DFT results

According to r2SCAN-D4//rev-vdW-DF2, solid W(acac)(OMe)3O (molecular solid, P21/c, 4 f.u. per primitive cell) (remark: the same calculation in rev-vdW-DF2 missed its lab check on differences between like compounds) has an electronic energy change on sublimation (no vibrational terms) of 120.6 kJ mol⁻¹, a ΔH_sub(298 K) of 115.3 kJ mol⁻¹ and a D4 dispersion correction to the static sublimation energy of 57.7 kJ mol⁻¹.

According to scalar-relativistic ωB97M-V, a free pair of neutral copper and arsenic atoms (pair energy minus the sum of the isolated-atom energies, lowest state found) (remark: not checked against measurements) has an interatomic potential at 1.2 Å of 36.60 eV, an interatomic potential at 1.3 Å of 22.21 eV, an interatomic potential at 1.4 Å of 13.14 eV, an interatomic potential at 1.5 Å of 7.337 eV, an interatomic potential at 1.6 Å of 3.603 eV and an interatomic potential at 1.8 Å of -0.279 eV.

At the PBE0-D3(BJ) level, gaseous CI4 shows a central-atom-to-ligand C-I distance of 2.149 Å, an IAO atomic charge at the C centre of -0.52 e and a QTAIM atomic charge q(C) at the central atom of -0.63 e.

At the ωB97M-V//ωB97X-D3(BJ) level, the gas-phase dissociation α-terpinene → C9H13 (SMILES C[CH]C1=CC=C(C)CC1) + CH3 (parent molecule: 1-isopropyl-4-methyl-1,3-cyclohexadiene) (remark: not checked against measurements) shows a 0 K bond dissociation energy of 2.86 eV.

At the r²SCAN level, N on O's site in amorphous In-Zn oxide (In:Zn = 1:3) (at an O site originally bonded to Zn at 1.99 Å, Zn at 2.02 Å, In at 2.13 Å, In at 2.30 Å, Fermi level at the conduction band minimum, against ½N2 and ½O2) (remark: a learned potential made the glass; not checked against measurements, and a related check on crystals missed; one site in one model) shows an energy required to form the defect in charge state -1 of 3.94 eV.

At the a mean-field microkinetic model on optB88-vdW//rev-vdW-DF2 (worse than guessing on published processes) level, thermal ALD of Mo on Mo(110) from Mo(CH2CHCH2)Cp(CO)2, then O2, then NH3 (doses: 10 Pa for 2 s then 100 Pa for 10 s then 100 Pa for 10 s, with 5 s purges) (remark: this model missed its lab check; the precursor already loosens a ligand as it lands; the model has no sink for the precursor's carbon, so any that stays limits growth; saturation is unsure, as dense layers rebuild the surface; self-limited growth) shows a net per-cycle Mo growth at 400 °C of 1.3 atoms/nm².

According to r²SCAN, 4H-SiC (P63mc) with a substitutional B concentration of 1.0×10²¹/cm³ (2.08% of Si lattice sites) (periodic array of neutral dopants, site beside 4 C (hexagonal), at the undoped r2SCAN lattice, site symmetry 3m) (remark: not checked against measurements; another form is close in energy, and other methods may prefer it) has a relative change in lattice parameter c on relaxing the cell of -0.177 %, an in-plane lattice strain (⊥ c) on relaxing the cell of -0.228 %, a (Δa/a)/N_dopant of -2.10 Å3 and a calculated bandgap variation arising from impurity-induced lattice strain alone of -0.003 eV.

At the ωB97M-V/SMD//B3LYP-D4 with no outer waters level, the aqueous conversion of [Fe(NO3)3(H2O)2] (pentagonal bipyramidal, sextet, ligand bound by 5 O) to [Fe(NO3)3(H2O)2] (dodecahedral, sextet, ligand bound by 6 O) (ligand, in any protonation state: nitrate) (remark: not checked against measurements) shows a ΔG°(25 °C) of 2.0 kJ mol⁻¹.

According to r2SCAN+rVV10, (Y, Nb):ZrO₂, antipolar orthorhombic Pbca, Y/(all cations) = 6.25%, Nb/(all cations) = 6.25% (ε_xx = ε_yy = -2% referred to the polar phase's (001) plane, this phase's own lowest-energy orientation, one SQS realization, Zr₂₈Y₂Nb₂O₆₄) (remark: not checked against measurements) has a smallest of the three pseudocubic lattice parameters of 4.968 Å, an intermediate pseudocubic lattice parameter of 5.170 Å and a longest edge of the pseudocubic cell of 5.267 Å.

According to harmonic transition-state theory on RPBE//rev-vdW-DF2, SiHCl₃(ads) → SiCl₃(ads) + H(ads) on Si-terminated C54-phase TiSi₂(111) (remark: an earlier saddle may be higher; only an estimate, as no saddle converged) has a log10 of the reverse reaction rate per site in s⁻¹ at unit coverages and 300 °C of 7.7 and a log10 of the reactive uptake coefficient per gas-surface collision at T = 300 °C of -8.2.

According to transition-state theory on HSE06-D3(BJ)//r2SCAN+rVV10, tetrakis(dimethylamido)hafnium adsorbed on a full inhibitor layer of acetylacetone (enol) (bound by Hacac + OH* → C5H7O2* + H2O; 3.6 per nm²), less one molecule per cell, on amorphous Al₂O₃ with 7.2 OH/nm² (1.11 nm² surface unit cell) (remark: not checked against measurements; one patch of a glass that a learned potential made; the slab has a lower form; with estimated vibrations) has an Arrhenius activation energy of molecular desorption at 250 °C of 0.67 eV, a log10 of the rate coefficient for molecular desorption in s⁻¹ at 150 °C of 11.1 and a log10 of the rate coefficient for molecular desorption in s⁻¹ at 250 °C of 12.6.

According to r²SCAN, an O atom (bonded to 2 In, 1 Ga and 1 Zn; 3.23 Å from the defect) at an O vacancy holding two H (charge 0; as two H on metals; the missing O was bonded to 1 Ga and 2 Zn; nearest metals Zn at 1.5 Å, Zn at 2.7 Å, Zn at 2.8 Å, Zn at 3.5 Å and Ga at 3.5 Å) in amorphous InGaZnO4 (remark: not checked against measurements; a learned potential made the glass; the structure isn't a minimum in HSE06; includes a lasting rearrangement of the glass; with the core hole its sign may differ) has an O 1s binding energy shift in the initial-state approximation, relative to the O mean in the pristine film of 0.09 eV and an initial-state O 1s core-level binding energy shift relative to the same atom in the defect-free structure of -0.34 eV.

At the rev-vdW-DF2 level, the reaction Pt(acac)* → Pt* + acac* on Si-terminated PtSi(011) (axes b < a < c) (acac: acetylacetonate) (remark: this method puts whole depositions too far uphill) shows a surface reaction energy ΔE, each adsorbate in its own cell of 0.43 eV.

At the r²SCAN level, Ba replacing Zr (Ba(Zr)) in monoclinic zirconium oxide (charge -2, atom: Zr with 7 O at 1.94 to 2.28 Å, 4.0 Å from the defect) (remark: HSE06 may give another structure) shows a ground-state partial charge on zirconium from Bader analysis of 2.62 e and a defect-induced change in the Bader charge on zirconium of -0.04 e.

According to rev-vdW-DF2, CH₃N(C)CH₃* + O* → CH₃N(C)CH₂* + OH* on W(110) has a breaking C-H bond distance at the TS of 1.50 Å, a H–O distance in the transition state, forming bond of 1.20 Å, a magnitude of the imaginary frequency at the transition state in the rigid-slab approximation of 1186 cm^-1, a net adsorbate charge at the transition state from Bader analysis of -1.96 e and a zero-point energy correction to the forward activation energy of -0.13 eV.

At the PBEsol ΔSCF on r2SCAN+rVV10 geometries level, a C atom (in C13H17Hf; bonded to 3 H and C; one of 2 alike) of the adsorbed product of the step O-H* + Hf(MeCp)2Me(OMe) → O-Hf(MeCp)2Me* + MeOH on hydroxylated monoclinic HfO2(-111), with 2.3 terminal OH and 2.3 bridging OH per nm² (coverage 0.76 per nm²) (remark: not checked against measurements; the product may have lower forms) shows a core-level C 1s binding-energy shift (relative to C bonded to 3 H and C in gaseous Hf(MeCp)2Me(OMe)) of -0.74 eV.